First-principles data

BaLuCo4O7 in Cc was studied in r2SCAN+U, where its occupation n_3d per Co atom equals 7.1, its barycentre of the filled part of the Co 3d band referenced to the valence band edge Ev equals -3.27 eV, its occupation n_2p per O atom equals 5.2 and its barycentre of the filled part of the O 2p band referenced to the valence band edge Ev equals -3.32 eV.